Calculations on a monoclinic PdNi2Ge2(0 1 0) slab in Pm, #6 (slab thickness = 5.5 Å) with HSE06 yield a calculated band gap of 0.00 eV.
Calculations on trigonal Sr2Ag6In in P-3m1, #164 with OFR2 yield a calculated band gap of 0.00 eV.
With HSE06, we obtain for a cubic CaF2(3 1 1) slab in Fm-3m, #225 (slab thickness = 9.8 Å) a calculated band gap of 7.71 eV. Experimentally, bulk CaF2 (Fm-3m) has a band gap of 12.6 eV.
Calculations on the (010) surface of NbVO5 in P21/m (9.2 Å film) with HISS yield a calculated band gap of 3.86 eV.